Computed values

1. thermal ALD, film: RuAl, starting surface: RuAl(100), Al-terminated, pulse sequence: RuH2(PF3)4, AlH(CH3)2, doses: 10 Pa for 2 s then 100 Pa for 10 s, with 5 s purges: a mean-field microkinetic model on r²SCAN+rVV10//rev-vdW-DF2 (worse than guessing on published processes) (remark: this model missed its lab check; growth from the precursor alone may be false; the cycles deposit an excess of the co-reactant's metal, with solid AlP favoured; the co-reactant alone keeps depositing its own metal) net Ru atom uptake per ALD cycle at 400 °C 0.011 atoms/nm²
2. gas-phase reaction MoCp2 + SiF(OH)(OSiH3)2 → MoH(OSiF(OSiH3)2)Cp2, second reactant: a molecular model of a silanol beside a fluoride; surface modeled: silica: transition-state theory with Eckart tunneling on PW6B95-D3(BJ)//ωB97X-D3(BJ) (remark: not checked against measurements; needs a change of spin, so may be far slower; another path, which needs no crossing of spins, may set the rate) log10 of the singlet-channel high-pressure limiting rate coefficient in cm³ molecule⁻¹ s⁻¹ at 100 °C -18.6, log10 of the singlet-channel high-pressure limiting rate coefficient in cm³ molecule⁻¹ s⁻¹ at 200 °C -18.4, log10 of the singlet-channel high-pressure limiting rate coefficient in cm³ molecule⁻¹ s⁻¹ at 300 °C -18.2, log10 of the singlet-channel high-pressure limiting rate coefficient in cm³ molecule⁻¹ s⁻¹ at 400 °C -18.0
3. VN (P-6m2), V_N–F complex, F coordination: 6 V + 8 N, incl. E_f of the N vacancy, μ_F from F2(g), μ_N from elemental N: r²SCAN (remark: not checked against measurements) heat of solution without zero-point correction 0.15 eV, dissolution energy including zero-point vibrational energy 0.19 eV
4. the gas-phase ion-pair formation e⁻ + MoO(NMe2) → MoO⁻ + NMe2⁺ (rearranged) + e⁻: ωB97M-V//ωB97X-D3(BJ) (remark: not checked against measurements; a ground state's spin is unsure) thermochemical threshold E_th(0 K) 8.14 eV
5. gas-phase reaction of InF3 with (CH3)2NNH2 to form In(CH3N(CH3)NH)F2 by proton transfer and HF elimination: ωB97X-D3(BJ) length of the first reactant's indium–fluorine bond undergoing reaction 1.92 Å, Mayer bond order in reactant 1 of the In–F bond involved in the reaction 0.91, q_Hirshfeld(In) in the first reactant 0.99 e, H–N bond length (reacting bond, second reactant) 1.01 Å, MBO of the reacting H–N bond in reactant 2 0.99
6. MoOCl4* → MoOCl3* + Cl* on Mo(321) precovered with 10.8 H/nm², slab area 1.11 × 10⁻¹⁴ cm² per cell: r²SCAN+rVV10//rev-vdW-DF2 (remark: the same calculation in rev-vdW-DF2 missed its lab check on clean surfaces' barriers; any barrier to entering the layer is left out; the top lies below the separated reactants or products) E_TS relative to the gas-phase reactant -5.82 eV
7. amorphous gallium zinc oxide with an atomic Ga:Zn ratio of 5:1, Ga atom (bonded to 4 O; 3.03 Å from the defect) at an O vacancy (charge +2; the missing O was bonded to 3 Ga; nearest metals Ga at 1.9 Å, Ga at 2.6 Å, Ga at 2.8 Å, Ga at 3.0 Å and Ga at 3.0 Å): LAK on r²SCAN geometries (remark: such values missed their lab check; a learned potential made the glass; includes a lasting rearrangement of the glass) ⁷¹Ga quadrupole coupling constant (C_Q) 22.2 MHz
8. aqueous reaction H3PO4 + C6H10O3Si2 (SMILES O[Si](O)(O[SiH3])c1ccccc1) → C6H9O6PSi (SMILES O=P(O)(O)O[Si](O)(O)c1ccccc1) + SiH3(OH), non-ionized species at 1 mol·L⁻¹ in pure water, solvent not modeled explicitly: r²SCAN-D4/SMD//B3LYP-D4 (remark: checked against only a few measurements) free-energy change ΔG from reactants to products at 25 °C 8.9 kJ/mol
9. monoclinic HfO2, interstitial Ni atom, total magnetic moment 1 μB for q = -1 and 0 μB for q = -2: HISS (remark: one charge is never the lowest (negative U); a lower electronic state was found; the host also self-traps holes; such values missed their lab check) vertical transition energy for radiative hole capture, initial charge state -2 4.01 eV
10. (111)-oriented polar orthorhombic ZrO2 (space group Pca2_1) between short-circuited (0001)-oriented ruthenium electrodes, 6 cation planes thick, hcp Ru strained to fit the film, abrupt single-domain model, polarization counted from cubic fluorite, with 1/2 O removed for each outermost cation at its top interface, polarized toward the top interface: PBEsol with a finer k-mesh on r²SCAN+rVV10 geometries (remark: not checked against measurements; includes any change in the interface's reconstruction) reduction energy of the stoichiometric interface (relative to O2 at 0 K, uncorrected) 3.46 eV per O removed
11. W(110)/a-SiO2/W(110) stack with 1.8 extra O atoms per nm², O atom (bonded to 1 Si at 1.58 Å and 1 Al at 1.74 Å with an angle of 142°; bonded to the added Al; 3.6 Å into the amorphous SiO2 from the electrode's outer plane) at Al on Si's site (3.0 Å into the amorphous SiO2 from the electrode's outer plane) in a stack: LAK ΔSCF on r²SCAN geometries (remark: atoms' shifts narrowly missed their lab check; one small model of the interface; the stack has a lower, rebuilt form; includes a wider rearrangement of the stack) XPS binding-energy shift of O 1s from the same atom's defect-free value -1.10 eV
12. ZrN (Fm-3m), Nb on Zr's site: r²SCAN QTAIM atomic charge q(Nb) 1.60 e, atomic magnetic moment of niobium 0 Bohr magnetons, V_rel -2.7 Å^3, minimum Nb-N distance 2.30 Å
13. WN (Pm-3m), interstitial Br, most stable site, Br takes a site of N and pushes that atom out, Br next to 3 W and 7 N, host N/W displaced off the lattice sites: r²SCAN Br LVM energy (lowest of 3 modes, fixed host) 18 meV, Br vibrational energy ħω (middle of three modes, frozen host lattice) 25 meV, vibrational quantum hν of Br in a rigid host (stiffest of three modes) 42 meV
14. interstitial F in amorphous In-Ga-Zn oxide (In:Ga:Zn = 1:2:1), mean over sites: DD-PBE0 (remark: a learned potential made the glass; not checked against measurements; a lower hop is often missed; one hop doesn't show how mobile it is) minimum F jump barrier, charge state -1 0.94 eV
15. the reaction Al(CH3CH(CH2)CH3)2(dmap)* → Al(CH3CH(CH2)CH3)(dmap)* + CH3CH(CH2)CH3* on Al-terminated NiAl(100), dmap: 1-dimethylamino-2-propoxide: harmonic transition-state theory on optB88-vdW//rev-vdW-DF2 (remark: the same calculation in rev-vdW-DF2 missed its lab check on barriers) decadic logarithm of the forward rate coefficient in s⁻¹ at 200 °C 7.3, decadic logarithm of the forward rate coefficient in s⁻¹ at 300 °C 8.2, decadic logarithm of the forward rate coefficient in s⁻¹ at 400 °C 8.8, log10 of the reverse reaction rate per site in s⁻¹ at unit coverages and 300 °C 2.7, log10 of the reaction probability per incident gas molecule at 300 °C 0.0
16. α-quartz SiO2 (P3221), Mg on Si's site next to S on O's site, charge +2, C1 symmetry, local vibrational mode: the only one, mainly a stretch of O-S, in a phonon gap: HSE06 at r²SCAN's lattice (remark: its lab check passed, but had no case like this; may lie within the host's longitudinal optical band) ν_harm 937 1/cm